Simulation summary

compound, symmetry, system, theory, remark, substitution energy [eV]
Cu3Au-type Pt3Cd, -, "As_Cd center, 1 in every 8 substituted", PET-OMat-S (machine-learned potential), -, 0.40
In5N2P3, Cm, "Ru substituting for In (site 4 of 5), 1 in 15", PET-OMat-S (machine-learned potential), -, 0.50
Cd3S2Se, "P3m1, #156", "Cl_S center (site 2 of 2), 1 in every 8 substituted", r2SCAN+D3(BJ)-ATM, -, 0.67
MgZn5S3Te3, Pm, "Ga substituting for Zn (site 2 of 5), 1 in 10", r2SCAN+rVV10, doubtful: it includes the strain energy of another functional's geometry, 1.49
chalcopyrite CuInSe2, I-42d, "Pb substituting for In, 1 in 8", LDA, doubtful: it includes the strain energy of another functional's geometry, 1.11
Al3PSb2, "Cm, #8", "Hg_Al center (next to 2 P and 2 Sb), 1 in every 15 substituted", PBE+rVV10L, doubtful: it includes the strain energy of another functional's geometry, 1.20
InGaTe2, "R-3m, #166", "Pd_In center, 1 in every 7 substituted", optB88-vdW, doubtful: it includes the strain energy of another functional's geometry, 0.20
2H-WSe2, -, "Cl_Se center, 1 in every 16 substituted", PBE, doubtful: it includes the strain energy of another functional's geometry, 0.86